polar orthorhombic (Pca21) Hf0.5Zr0.5O2 with Sr on 3.12% of the cation sites and compensating vacancies on 1.56% of the O sites, on a (111) polar-phase template at -2% epitaxial strain, in its own energetically favored orientation, one Zr16Hf15SrO63 quasirandom configuration / r²SCAN+rVV10 (remark: not checked against measurements) / theoretical band gap (counting any defect levels): 4.1 eV
amorphous In-Zn mixed oxide with a molar In-to-Zn ratio of 1:2, O atom (bonded to 4 Zn; 2.92 Å from the defect) at interstitial H (charge -1; as H on metal; nearest metals Zn at 1.6 Å, In at 2.2 Å, Zn at 2.4 Å, In at 3.1 Å and Zn at 3.1 Å) / r2SCAN meta-GGA (remark: such values missed their lab check; a learned potential made the glass; usually not the lowest form at this charge) / NQCC C_Q for ¹⁷O: -1.57 MHz / quadrupolar asymmetry parameter ηQ: 0.77
(Nd, Al) co-substituted perovskite CaTiO3 (6 Nd on Ca sites and 6 Al on Ti sites per 8 formula units), one stress-free SQS supercell, Pm symmetry, apc ≤ bpc ≤ cpc / DFT-LDA (remark: the same calculation in r2SCAN+rVV10 missed its lab check) / soft-mode frequency (E ∥ a): 195 cm⁻¹ / soft-mode frequency (E ∥ b): 171 cm⁻¹ / soft phonon frequency for polarization along c: 171 cm⁻¹ / a-axis soft-mode contribution normalized to the a-axis ionic dielectric constant: 0.61 / relative contribution of the soft mode to the lattice dielectric constant along b: 0.13 / ratio of the soft-mode dielectric strength to the ionic permittivity along c: 0.12
substitutional C on the O site near the a-SiO2/a-InGaZnO4 interface, model 2, z = 3.4 Å into amorphous InGaZnO4, with z = 0 at interface 2 / r2SCAN meta-GGA (remark: one site in one model; one charge is only metastable; the glass itself may hold the carrier; includes a wider rearrangement of the stack; the same calculation in HSE06 missed its lab check) / ε(+2/+1) − E_VBM, a-InGaZnO4: 2.13 eV / ε(+1/0) − E_VBM, a-InGaZnO4: 1.82 eV
bare monoclinic HfO2(001), surface Hf atom (bonded to 6 O, and to Cl of the adsorbate; 1.1 Å below the adsorbate-free surface's top heavy atom) beside intact adsorbed ZrCl4, coverage 0.95 per nm² / r²SCAN ΔSCF on r²SCAN+rVV10 geometries (remark: its lab check passed, but had no case like this; the surface is metastable, as it has a lower form; partly dissociated, with a bond stretched by over 18%; a bond of the surface opens; less sure for a transition metal in a compound) / ΔEB(Hf 4f7/2) relative to the substrate line: 0.16 eV / initial-state contribution to the substrate-referenced hafnium 4f7/2 binding-energy shift: 0.08 eV / screening component of the substrate-referenced hafnium 4f7/2 binding-energy shift: 0.08 eV
Al–Cl bond cleavage in Al(acac)Cl* giving Al(acac)* + Cl* on RuAl(110) with Al/Ru termination, acac: acetylacetonate / rev-vdW-DF2 (remark: this method puts whole depositions too far uphill) / reaction energy with each species adsorbed separately: 0.51 eV
(110) slab in vacuum with 4 cation layers cleaved from bulk α-PbO2-type TiO2 (space group Pbcn), 2 adsorbed H2O per face per 35 Å² surface unit cell, indices based on a 4.5 × 5.5 × 4.9 Å unit cell / one-shot HSE06 on r²SCAN+rVV10 orbitals and geometries (remark: this method missed its lab check; sensitive to the arrangement of H; the k-mesh can miss a band edge) / E_vac − E_VBM(bulk) averaged over both surfaces: 8.50 eV
zinc blende InP (space group F-43m), substitutional Ta on the In site (Ta(In)), spin state with total moment 1 μB for defect charge +1 and 2 μB for defect charge 0 / r2SCAN meta-GGA (remark: such values missed their lab check) / ΔE_rel at q = +1, initial geometry q = 0: 0.11 eV / Huang–Rhys factor for lattice relaxation after the charge-state change 0 → +1, evaluated in charge state +1: 5.0 / accepting-mode phonon energy ħΩ for charge state +1, along the +1/0 configuration coordinate: 19 meV / ΔE_rel at q = 0, initial geometry q = +1: 0.11 eV / Huang–Rhys factor for lattice relaxation after the charge-state change +1 → 0, evaluated in charge state 0: 4.9 / accepting-mode phonon energy ħΩ for charge state 0, along the +1/0 configuration coordinate: 20 meV
Si-I, Al–Te defect pair (Al(Si)–Te(Si)), charge 0, spin 1/2, about C3v symmetry, nucleus: Si with 4 Si at 2.35 to 2.36 Å, 3.64 Å from the atom with the most spin, mean of 6 alike / DD-PBE0 on HSE06 geometries (remark: the cell is far too small for this state) / Voronoi spin population of the atom: 0.011 electrons
oxidative attack of aqueous ClO⁻ on the Si–H bond of SiH3-H, microsolvated by 3 additional H2O, c(etchant) = 1 mol/L, oxidation in multiple steps / r²SCAN-D4/SMD//B3LYP-D4 (remark: this method missed its lab check; only the oxidant's O transfer was searched, and its Cl transfer may be much faster) / Gibbs free energy of activation ΔG‡ at 25 °C for the greatest climb from the reactants or any previously reached minimum: 58.7 kJ mol⁻¹ / log₁₀(k_TST/s⁻¹) per bond (25 °C, [etchant] = 1 M): 2.5
3C-SiC (space group F-43m), Y on C's site, charge +3, Y relaxed off the site / PBEsol (partly with r²SCAN force constants) + T-matrix (remark: not checked against measurements; the defect's scattering is probably a little low; a charged defect's resonance can depend on the cell's size; from a small supercell, whose images affect the defect strongly) / lowest resonance frequency in phonon scattering from the phase shifts, including broad resonances: 2.8 THz
intermediate in the aqueous oxidation of the Ge-Ge bond of Ge(GeH3)2(OH)-GeH3 (a cluster model of germanium) by H2O2 with NH3, 3 further explicit waters, etchant at 1 mol/L, its parts already together, multistep oxidation; at this point: adduct / ωB97M-V/SMD//B3LYP-D4 / Ge(central)–Ge(leaving) Wiberg index: 0.95 / charge of the central Ge in Knizia's intrinsic atomic orbital scheme: 0.44 e / IAO charge on the leaving Ge: 0.25 e
amorphous Ga2O3, Ga atom (bonded to 5 O; 3.21 Å from the defect) at an O vacancy holding one H (charge +1; as H on metal; the missing O was bonded to 3 Ga; nearest metals Ga at 1.8 Å, Ga at 2.1 Å, Ga at 2.4 Å, Ga at 3.2 Å and Ga at 3.5 Å) / HSE06 on r²SCAN geometries (remark: such values missed their lab check; a learned potential made the glass) / C_Q (e²qQ/h) of ⁷¹Ga: -15.8 MHz
amorphous SiO2 with 4.1 OH/nm², band of the C-C stretch of CH2 bonded to C and Si (mixed with the C-C stretch of CH3 bonded to C; rock of CH3 bonded to C; one mode per cell) at the reacting site after the step O-H* + Si(nPr)(OMe)3 → O-Si(nPr)(OMe)2* + MeOH, 1.5 nm² surface cell / rev-vdW-DF2 (remark: such values missed their lab check in r2SCAN+rVV10; one small patch, and a learned potential made the glass; the product may have lower forms) / wave number (harmonic): 886 cm⁻¹
ZrHfO4 (space group Pc), Sr–Ta defect pair (Sr(Hf)–Ta(Hf)), ordered alloy, ground-state structure in each charge state / DD-r²SCAN (remark: the supercell may bias an open shell's anisotropy; not checked against measurements) / dΔE_f/dε for (001) in-plane biaxial strain (positive in tension), q = -2, εF = 0 at the VBM: -231 meV/% / strain sensitivity of the charged-state formation energy at the VBM, q = -2, uniaxial tensile stress along [100], signed per unit tensile strain: -17 meV/%
B1 MgO, B–Ti defect pair (B(Mg)–Ti(Mg)), charge +1, spin 1, about C1 symmetry, nucleus: Mg with 5 O at 2.01 to 2.10 Å, 3.05 Å from the atom with the most spin / HSE06 hybrid DFT (remark: the isotropic part lacks core polarization) / smallest-magnitude principal value of the ²⁵Mg hyperfine tensor: -0.36 MHz / ²⁵Mg HFC principal component Aii (middle in magnitude): -0.44 MHz / magnesium-25 hyperfine interaction along the principal axis of strongest coupling: -1.29 MHz
hexagonal MoTe2, substitutional Cu on the Mo site (Cu(Mo)) / HSE06 hybrid DFT (remark: this charge state isn't settled) / nearest-neighbour Cu–Te distance, charge state +1: 2.63 angstrom / Cu dopant offset from the lattice site at q = +1: 0.03 angstrom / nearest-neighbour Cu–Te distance, charge state 0: 2.62 angstrom / Cu dopant offset from the lattice site at q = 0: 0.02 angstrom / nearest-neighbour Cu–Te distance, charge state -1: 2.59 angstrom / Cu dopant offset from the lattice site at q = -1: 0.09 angstrom
the reaction SiH3CH3* → SiH2CH3* + H* on Ru/Si-terminated CsCl-type RuSi(110) precovered with 3.1 PF3 per nm², 0.97 nm² cell / harmonic transition-state theory on optB88-vdW//rev-vdW-DF2 (remark: the same calculation in rev-vdW-DF2 missed its lab check on clean surfaces' barriers; it may split as it lands) / log10 k_fwd (s⁻¹) at 200 °C: 10.6 / log10 k_fwd (s⁻¹) at 300 °C: 11.1 / log10 k_fwd (s⁻¹) at 400 °C: 11.4
Si→Mo substitution at the coincident-site-lattice interface of C54 TiSi2(001) and cubic 3C-SiC(111) (Si-terminated), 1 solute atom/0.59 nm², supercell matching 3:7 surface cells, rotation θ = 10.7°, ε(SiC) = 1.6%, 1%, with a < b < c / DFT (PBEsol) (remark: the same calculation in r2SCAN missed its lab check; an idealized interface, with no sites tried inside the SiC; includes a transfer of charge that parted faces wouldn't have) / Rice-Wang strengthening energy per solute atom (positive = strengthening, negative = embrittling), solute remaining on the SiC surface: 2.98 eV
Al2O3/Si(001) interface, Al atom (bonded to 3 O at 1.73 to 1.88 Å and 1 Al at 2.81 Å; 1.5 Å from the defect's centre; 3.4 Å into the amorphous Al2O3 from the interface) at an O vacancy (charge 0; 4.3 Å into the amorphous Al2O3 from the interface) in a stack / HSE06 ΔSCF (remark: atoms' shifts narrowly missed their lab check; one small model of the interface; the frozen core made Al's shifts 12% off in test molecules) / EB − ⟨EB⟩ for Al 2p (average taken inside the amorphous Al2O3 without the defect): -1.42 eV
F-43m InSb host with selenium incorporated at 3.12% of the antimony lattice positions (4.5×10²⁰ cm⁻³), periodic dopant array, charge state q = 0, cell fixed to the undoped r2SCAN+rVV10 lattice, no SOC / r2SCAN meta-GGA (remark: not checked against measurements) / number of free electrons per dopant atom: 1
clean Ge(100)-p(2×2) surface with asymmetric dimers, S atom (bonded to H and C, and to Ge of the surface) of intact adsorbed MeSH, coverage 0.78 × 10¹⁴ cm⁻² / HSE06 ΔSCF on r²SCAN+rVV10 geometries (remark: not checked against measurements; less sure, as electrons probably drifted into a level that the hole pulls down) / core-level S 2p3/2 binding-energy shift (relative to S bonded to H and C in gaseous MeSH): -0.39 eV
orthorhombic ZrPbO3, Ru interstitial defect (Ru(i)) / r2SCAN meta-GGA (remark: this charge state isn't settled) / nearest-neighbour Ru–O distance, charge state +4: 1.91 angstrom
reaction Hf(cyclo[CCHCHCHCH])Cp(NH)Cl* → Hf(cyclo[CCHCHCHCH])CpCl* + NH* on Hf/N-terminated HfN(100) / harmonic transition-state theory on r²SCAN+rVV10//rev-vdW-DF2 (remark: the same calculation in rev-vdW-DF2 missed its lab check on barriers) / log10 k_fwd (s⁻¹) at 200 °C: -3.8 / log10 k_fwd (s⁻¹) at 300 °C: -0.9 / log10 k_fwd (s⁻¹) at 400 °C: 1.1 / lg(k_rev/s⁻¹) at 300 °C, site-normalised, unit coverages: 7.7
orthorhombic MgZnO2 (Pmc2₁) doped with Sb at 3.12% of the Zn sites, i.e. 6.6×10²⁰ Sb per cm³, ordered alloy, charge-neutral dopants repeated periodically, cell at the pristine-host r2SCAN lattice, dopant site symmetry m (Cs), spin-orbit omitted / TASK on r²SCAN geometries (remark: the same calculation in HSE06 missed its lab check; another form is close in energy, and other methods may prefer it) / theoretical shift in band-gap energy when the undoped host is given as many electrons, balanced by a uniform positive background charge: -0.048 eV / blue shift of the absorption edge of the undoped host at the same electron concentration in jellium: 0.652 eV / electron effective mass from the plasma frequency (undoped host in jellium, same n): 0.456 mₑ / unscreened ħω_p (undoped host, same electron count, jellium background): 1.41 eV
adsorbate-free α-Al2O3(1-102), ordered monolayer of the amine C10H6F17N (R-NH2 → RNH2*, R = 1H,1H,2H,2H-perfluorodecyl), molecules packed at 2.74 per nm², 2 to a cell / BEEF-vdW on rev-vdW-DF2 geometries (remark: not checked against measurements) / reaction energy per molecule relative to the uncoated surface and gas-phase molecules (negative = favorable): -2.27 eV
W_Hf near the amorphous HfO2/WSe2 monolayer heterointerface, z = 3.4 Å into a-HfO2 (z = 0 at interface 1), bonding neighbors: 6 O / HSE06+D3(BJ) (remark: one site in one model; this method missed its lab check; includes rebonding) / optical (+1 → 0) transition level above the monolayer WSe2 VBM: 2.10 eV / Franck-Condon relaxation energy in charge state 0 after the vertical transition from +1: 0.84 eV / optical (0 → +1) transition level above the monolayer WSe2 VBM: 0.24 eV / Franck-Condon relaxation energy in charge state +1 after the vertical transition from 0: 1.02 eV / mass-weighted distortion ΔQ (+1/0): 6.1 amu^½ Å
amorphous Ga-Zn mixed oxide with a molar Ga-to-Zn ratio of 1:2, O atom (neighbours Zn at 1.93 Å (which has 4 O), Zn at 1.94 Å (4 O), Zn at 1.96 Å (4 O), Zn at 2.05 Å (5 O); 2.56 Å from the defect) at an O vacancy (charge 0; the missing O was bonded to 1 Ga and 3 Zn; nearest metals Ga at 1.4 Å, Zn at 1.6 Å, Zn at 2.2 Å, Zn at 2.3 Å and Zn at 3.2 Å) / LAK with a full core hole on r²SCAN geometries (remark: such values missed their lab check; a learned potential made the glass) / O K-edge NEXAFS onset shift referenced to the same atom without the defect: -0.13 eV / O K-edge XAS spectral centroid relative to that of the same atom in the absence of the defect: -0.14 eV
diffusion of the Ti vacancy along the (113) twin boundary in C54 TiSi2, axes ordered a < b < c / DFT (PBEsol) (remark: not checked against measurements) / defect segregation energy, E_seg, from the TiSi2 bulk to the boundary (negative for attraction): -1.62 eV
monoclinic ZrO2 (space group P21/c), Mn on Zr's site, charge +1, spin 2, about C1 symmetry, nucleus: O with 1 Mn at 1.89 Å and 3 Zr at 2.19 to 2.32 Å, 1.89 Å from the atom with the most spin / PBEsol on HSE06 geometries / isotropic part of the ¹⁷O hyperfine tensor: 1.08 MHz / anisotropic part b of the ¹⁷O hyperfine interaction (A∥ = a_iso + 2b): 2.11 MHz / oxygen-17 quadrupole coupling constant (QCC): -3.69 MHz / Voronoi spin population of the atom: 0.025 electrons
hydrolysis of the silicon-oxygen (Si-O) bond of the SiO2 model cluster Si(OSiH3)3-OH in water, promoted by NH4⁺, explicit solvation by 3 further H2O, 1 mol dm⁻³ etchant, by an associative mechanism / LC-ωPBE-D3(BJ)/SMD//B3LYP-D4 (remark: this method missed its lab check) / Gibbs free energy of activation ΔG‡ at 25 °C for the greatest climb from the reactants or any previously reached minimum: 88.4 kJ mol⁻¹ / log₁₀(k_TST/s⁻¹) per bond (25 °C, [etchant] = 1 M): -2.7
CH3 adsorbed on the Al-terminated Al3Ta(110) surface pre-covered by 9.3 C nm⁻², supercell area of 1.4 nm² / rev-vdW-DF2 (remark: this method missed its lab check on clean surfaces; the surface itself rearranges; the layer rearranges into a lower form than its reference; the layer has a lower arrangement that the search missed; the search may have missed a lower arrangement of the layer; may include a further rebuilding of the surface) / adsorption energy E_ads (negative = bound): -2.69 eV